Computed values

According to r²SCAN, a Zn atom (bonded to 4 O; 2.89 Å from the defect) at an O vacancy holding one H (charge -1; as H on metal; the missing O was bonded to 3 In; nearest metals In at 1.9 Å, In at 1.9 Å, In at 2.0 Å, Zn at 2.9 Å and Ga at 3.5 Å) in non-crystalline InGaZnO4 formed by cooling at 3 kelvin per picosecond (remark: not checked against measurements; a learned potential made the glass; metals trap two of the electrons, and in HSE06 such forms are almost never as stable as charge +1; includes a lasting rearrangement of the glass; without the cell's charged background, about 0.2 eV higher per unit of positive charge; with the core hole its sign may differ) has a Zn 1s binding energy shift without final-state effects, relative to the Zn average in the defect-free film of -0.44 eV and an initial-state contribution to the Zn 1s binding energy shift, referenced to the same atom with no defect present of 0.19 eV.
According to r²SCAN, a Zn atom (bonded to 5 O; 3.73 Å from the defect) at an O vacancy (charge 0; the missing O was bonded to 2 In, 1 Ga and 1 Zn; nearest metals In at 1.5 Å, In at 1.7 Å, Ga at 2.3 Å, Zn at 2.9 Å and Ga at 3.4 Å) in a-InGaZnO (In:Ga:Zn = 3:1:2) (remark: not checked against measurements; a learned potential made the glass; includes a lasting rearrangement of the glass; with the core hole its sign may differ) has a Zn 1s binding energy shift without final-state effects, relative to the Zn average in the defect-free film of 0.13 eV and an initial-state contribution to the Zn 1s binding energy shift, referenced to the same atom with no defect present of 0.01 eV.
At the r²SCAN level, a Zn atom (bonded to 4 O; 3.82 Å from the defect) at interstitial H (charge -1; as H on metal; nearest metals Zn at 1.6 Å, In at 2.0 Å, Zn at 3.0 Å, Ga at 3.1 Å and Zn at 3.2 Å) in a-InGaZnO (In:Ga:Zn = 5:1:6) (remark: not checked against measurements; a learned potential made the glass; usually not the lowest form at this charge; without the cell's charged background, about 0.2 eV higher per unit of positive charge; with the core hole its sign may differ) shows a Zn 1s binding energy shift without final-state effects, relative to the Zn average in the defect-free film of -0.11 eV and an initial-state contribution to the Zn 1s binding energy shift, referenced to the same atom with no defect present of 0.04 eV.
At the r²SCAN level, a Zn atom (bonded to 4 O; 3.19 Å from the defect) at interstitial H (charge +1; as a hydroxyl; nearest metals Zn at 2.3 Å, In at 2.3 Å, Zn at 2.4 Å, Ga at 2.7 Å and Zn at 3.0 Å) in a-InGaZnO (In:Ga:Zn = 2:1:3) (remark: not checked against measurements; a learned potential made the glass; without the cell's charged background, about 0.2 eV higher per unit of positive charge; with the core hole its sign may differ) shows a Zn 1s binding energy shift without final-state effects, relative to the Zn average in the defect-free film of 0.14 eV and an initial-state contribution to the Zn 1s binding energy shift, referenced to the same atom with no defect present of 0.24 eV.